Calculated properties

RPBE//rev-vdW-DF2 run on reaction Ru(CH2CHCHCH2)(PhEt)* → Ru(cyclo[C(CHCH3)CHCHCHCHCH])(CH2CHCHCH2)* + H* on Ru(0001) precovered with 3.8 NH per nm², 1.59 nm² cell, PhEt: ethylbenzene (remark: the reactant is unbound in this method, so this means little) finished: intrinsic activation energy of the surface step, from the adsorbed reactant = 0.21 eV
RPBE//rev-vdW-DF2 run on the reaction SiCl2* → SiCl* + Cl* on Si-terminated hexagonal MoSi2(10-11) (remark: the saddle has no imaginary mode on a rigid slab; the surface itself rearranges) finished: intrinsic activation energy of the surface step, from the adsorbed reactant = 0.51 eV, apparent activation energy relative to the gas-phase reactant = -1.11 eV
RPBE//rev-vdW-DF2 run on reaction cyclo[CH2CH2CH2CH2CH2CH2]* → cyclo[CH2CH2CH2CH2CH2CH]* + H* on Si-terminated TiSi(210) (axes b < c < a) (remark: the reactant is unbound in this method, so this means little) finished: intrinsic activation energy of the surface step, from the adsorbed reactant = 1.47 eV
rev-vdW-DF2 run on the reaction CH3OH* → CH3O* + H* on Mo(110) (remark: this method missed its lab check) finished: intrinsic activation energy of the surface step, from the adsorbed reactant = 0.25 eV, apparent activation energy relative to the gas-phase reactant = -0.60 eV
r2SCAN+rVV10//rev-vdW-DF2 run on the reaction SiCl2CH2CHCH2* → SiClCH2CHCH2* + Cl* on Si-terminated PtSi(011) (axes b < a < c) (remark: the same calculation in rev-vdW-DF2 missed its lab check) finished: intrinsic activation energy of the surface step, from the adsorbed reactant = 0.08 eV
rev-vdW-DF2 run on splitting of chemisorbed BBB into adsorbed B2 and a boron adatom on Al-terminated Al3Ta(110) (remark: this method missed its lab check) finished: intrinsic activation energy of the surface step, from the adsorbed reactant = 1.68 eV
optB88-vdW//rev-vdW-DF2 run on SiCl2N(C(CH3)(NCH(CH3)2))(CH(CH3)2)* → SiClN(C(CH3)(NCH(CH3)2))(CH(CH3)2)* + Cl* on the Ni-terminated δ-Ni2Si(100) surface (axes b < a < c) (remark: the same calculation in rev-vdW-DF2 missed its lab check; the barrier may be too low, as DFT didn't follow the whole path) finished: intrinsic activation energy of the surface step, from the adsorbed reactant = 0.22 eV
rev-vdW-DF2 run on conversion of cyclo[CH2CH2CHCHCH] to cyclopentadiene and atomic hydrogen (all species adsorbed) on the nitrogen/titanium-terminated (100) plane of TiN (remark: this method missed its lab check) finished: intrinsic activation energy of the surface step, from the adsorbed reactant = 1.19 eV
rev-vdW-DF2 run on bond cleavage in MoO2(NH2)Cl* yielding MoO2(NH2)* and Cl* on the Mo/N-terminated (001) facet of β-phase Mo2N (remark: this method missed its lab check; the program warned about an electronic state; the top lies below the separated reactants or products) finished: intrinsic activation energy of the surface step, from the adsorbed reactant = 0.44 eV
rev-vdW-DF2 run on scission of SiCl2F* into SiClF* and Cl* on the (011) face of IrSi terminated by Si (axes b < a < c) (remark: this method missed its lab check) finished: intrinsic activation energy of the surface step, from the adsorbed reactant = 0.01 eV
r2SCAN+rVV10//rev-vdW-DF2 run on dissociation of adsorbed CH3CH(CH)NCHCNC(CH2)CH2 into adsorbed CH3CH(C)NCHCNC(CH2)CH2 and H on Ni(111) (remark: the same calculation in rev-vdW-DF2 missed its lab check; its magnetic state may differ from rev-vdW-DF2's) finished: intrinsic activation energy of the surface step, from the adsorbed reactant = 0.78 eV
rev-vdW-DF2 run on splitting of chemisorbed SiH3Cl into adsorbed SiH2Cl and a hydrogen adatom on Si-terminated Mo3Si(110) (remark: this method missed its lab check; the top lies below the separated reactants or products) finished: intrinsic activation energy of the surface step, from the adsorbed reactant = 0.17 eV, apparent activation energy relative to the gas-phase reactant = -1.40 eV